DFT results

Within mBEEF, Rh7Co (Fm-3m) (remark: not the ground state; doubtful: it includes the strain energy of another functional's geometry) is found to have an enthalpy of formation of 0.01 eV per atom.